Calculated properties

ordered Sc$_{0.5}$Al$_{0.5}$N(001) (I4$_1$/amd, no. 141), 8.3 Å film
functional: DFT (PBE)
electron affinity χ: 2.4 eV

SrRuO3 (Pnma), (001) surface, 8.3 Å film
functional: DFT (PBEsol)
nearest-neighbor distance averaged over all atoms: 2.026 Å
slab thickness d between the centres of the outermost atoms: 7.569 Å
shortest interatomic distance: 1.845 Å

Al1 Na1 Si1(100) (P4/nmm, no. 129), 8.1 Å film
functional: AM05
IP: 3.0 eV

Ge1 Ni8 Si6 Sn1 (Amm2, no. 38)
functional: GFN1-xTB (tight binding)
remark: doubtful: it relaxed to a cell whose proportions differ from the given one's by over 8%
V/N: 13 Å³ per atom

Ag1 Co4 Cu3 (P$\bar{6}$m2, no. 187)
functional: PET-OMat-S (machine-learned potential)
formation energy: 0.2 eV per atom

ordered CdS$_{0.5}$Te$_{0.5}$ (P3m1, no. 156)
functional: hybrid DFT (HSE06)
theoretical band gap E$_g$: 1.0 eV

Se4 Sn1 Zr1 (P2/m, no. 10), isolated sheet, 1 layer
functional: optB88-vdW
vacuum work function: 6.0 eV

C2 Nb1 Si1(11$\bar{2}$0) (P6$_3$mc, no. 186), 4.8 Å film
functional: DFT (PBE)
theoretical band gap E$_g$: 0.0 eV

Ge1 Ni1 Pd1 Si1 (Pm, no. 6), Al$_{\mathrm{Ge}}$ (next to 2 Ge, 2 Ni and 4 Pd), 1 in 8
functional: DFT (r2SCAN)
density of states N(E) averaged over approximately E$_F$ ± 0.4 eV: 0.272 states/eV per atom

Co1 In2 Na3 O6(010) (C2/m, no. 12), 4.7 Å film
functional: DFT (r2SCAN)
IP: 3.9 eV

ordered PtGe$_{0.25}$Si$_{0.75}$ (Pm, no. 6)
functional: DFT (PBE)
density of states N(E) averaged over approximately E$_F$ ± 0.4 eV: 0.256 states/eV per atom

Bi1 Br2 O2 Sb1 (Imma, no. 74)
functional: SevenNet-l3i5+D3(BJ) (machine-learned potential)
formation energy: -1.3 eV per atom

rhombohedral InSe, V$_{\mathrm{Se}}^{×}$ (site 2 of 2), 28-atom cell
functional: r2SCAN+rVV10
theoretical largest energy gap near the Fermi level: 0.839 eV
theoretical energy separation between the highest filled and lowest empty states: 0.839 eV
experiment: undoped InSe (γ, R3m): band gap = 1.26 eV (single crystal, 300 K, direct)

TiPtGe2 (Pmn21), (100) surface, 5.5 Å film
functional: PET-MAD-S 1.6 (machine-learned potential)
surface energy per unit area: 1.4 J m-2

Ag3 Li4 Na1 S4 (P$\bar{4}$3m, no. 215)
functional: DFT (PBE)
electron band mass: 0.20 m₀

Nb1 Se1 Te1 (P6$_3$mc, no. 186), isolated sheet, 5 layers
functional: DFT (LDA)
remark: doubtful
vacuum work function: 5.3 eV

In2 Ni1(101) (I4/mcm, no. 140), 10.5 Å film
functional: RPBE
vacuum work function: 4.0 eV

Bi1 S4 Sb5 Te5 (P1, no. 1), V$_{\mathrm{Sb}}^{×}$ (site 3 of 5), 30-atom cell
functional: r2SCAN+D3(BJ)
mean outward NN displacement Δr around the defect: -0.025 Å
largest displacement magnitude among host-lattice atoms: 0.755 Å

SnCu, (10-10) film, about 7 Å thick, with Al for the outermost Sn
functional: DFT (r2SCAN)
density of states N(E) averaged over approximately E$_F$ ± 0.2 eV: 0.418 states/eV per atom

Bi1 Zn1 (Pbca, no. 61)
functional: DFT (LDA)
unit cell dimension a: 6.316 Å
unit-cell parameter b: 7.834 Å
c: 8.195 Å

C1 Hf1 N1 Zr1 (P4/mmm, no. 123), N$_{\mathrm{i}}^{×}$, 32-atom cell
functional: optB86b-vdW
density of states N(E) averaged over approximately E$_F$ ± 0.4 eV: 0.232 states/eV per atom

Mo1 S2 Te2 W1, isolated sheet
functional: DFT (PBE)
remark: doubtful
IP: 5.7 eV

Al1 Ga1 In1 P3(010) (Imm2, no. 44), 5.9 Å film
functional: r2SCAN+rVV10
IP: 5.5 eV

ordered SnS$_{1.5}$Se$_{0.5}$ (Pmc2$_1$, no. 26), isolated sheet, 1 layer
functional: PBE+D3(BJ)
cleaving energy: 0.3 J m-2